Calculated properties

1. MgH2O2, Cd substitutional on Mg in a sheet, 1 in 7: PBEsol substitution energy 3.83 eV
2. BaLaGaO4 (P212121, orthorhombic), Al substitutional on Ga, 1 in 4: PBEsol (remark: doubtful: it includes the strain energy of another functional's geometry) substitution energy -2.70 eV